triclinic AgGa15Se40 (space group P1, #1) | r2SCAN+rVV10 | bulk modulus 19 GPa
TlHgAsS3 (space group Cmce) | r2SCAN+rVV10 | bulk modulus 28 GPa
Ca3Ga2Si2 (space group Immm) | r2SCAN meta-GGA | bulk modulus 55 GPa
Sr2BiO4 (space group Pbam) | r2SCAN meta-GGA | bulk modulus 99 GPa
ScZn2Ge2 (space group P-3m1) | r2SCAN meta-GGA | bulk modulus 82 GPa
Zr5In3 (space group P63/mcm) | r2SCAN meta-GGA | bulk modulus 99 GPa
cubic ordered Zr0.5Ti0.5W2 (space group F-43m, #216) | r2SCAN meta-GGA | bulk modulus 224 GPa
orthorhombic NbWB (space group Cmcm, #63) | r2SCAN meta-GGA | bulk modulus 293 GPa